We ran r²SCAN on cubic YGa3 (#221) (at the lattice parameters of ScGa3) (remark: without LO-TO splitting) and found that its highest zone-center phonon frequency is 254 cm⁻¹.